Compound & System & Theory & Remark & Work function change upon coating [eV] \\
\hline
bare Cu(111) & ordered monolayer of the phosphonic acid C11H23O3P (R-PO(OH)2 → RPO3H* + ½ H2, R = undec-10-enyl), 5.21 molecules per nm², 2 per cell & rev-vdW-DF2 & this kind of calculation missed its lab check; such changes were mostly too negative & -0.71 \\